Calculated properties

trigonal Bi3Sb3Se2Te7 (space group P3m1) / HSE06+D3(BJ) / calculated ε(lowest unoccupied) − ε(highest occupied) 0.369 eV
AlPSiS, neutral silicon-on-aluminum antisite defect in a sheet, 48-atom cell / r²SCAN (remark: doubtful) / E_vac − EF 4.3 eV
orthorhombic BiCu4Sr4Sb3 (space group Imm2) / PET-OMat-S (machine-learned potential) / ΔEf -0.6 eV per atom
chalcopyrite-type CuPN2 / HSE / calculated largest energy gap near the Fermi level 3.290 eV / calculated ε(lowest unoccupied) − ε(highest occupied) 3.290 eV
cubic IrMnHf2 (space group Fm-3m), neutral hafnium vacancy, 32-atom cell, from the pure elements / GGA-PBEsol / E_form 4.3 eV
rhombohedral NiRh3Mg4 (space group R-3m), substitutional calcium on the magnesium site (next to 3 Ni and 5 Rh), 1 in 16 / r²SCAN / cell length a 4.373 Å / lattice parameter c 21.41 Å / average nearest-neighbor distance at the 8-coordinate dopant site 2.756 Å / lattice volume change on a per-atom basis 2.048 %
BaNpP2O8 (space group C2/c), neutral Ba vacancy, 48-atom cell, from the pure elements / GGA-PBEsol / E_form 7.9 eV
Sn2PdMg2, thin film exposing the (101) face, about 9 Å thick (on the ordered crystal's own axes), with Zn for the outermost Mg / optB88-vdW / E_vac − EF 4.2 eV